First-principles data

| Compound | Symmetry | Case | Theory | Remark | Result |
|---|---|---|---|---|---|
| reaction HfH(NH2)(Cp)* → Hf(NH2)(Cp)* + H* on Hf/N-terminated HfN(100) | - | - | RPBE//rev-vdW-DF2 | this method puts whole depositions too far uphill | energy of reaction with all species adsorbed separately 0.51 eV |
| orthorhombic iridium monosilicide | Pnma | free-standing (001) slab, 3.14 nm thick,, 40 atomic planes, Si termination top and bottom, bulk-truncated d_12(Si–Ir) = 0.89 Å, 300 K, I ∥ [010] | DFT (r2SCAN) | not checked against measurements | Sharvin conductance per unit width with E_F shifted by -0.2 eV 22.5 G₀/nm; Sharvin conductance per unit width with E_F shifted by -0.1 eV 25.5 G₀/nm; Sharvin conductance per unit width with E_F shifted by +0.1 eV 25.9 G₀/nm; Sharvin conductance per unit width with E_F shifted by +0.2 eV 25.1 G₀/nm |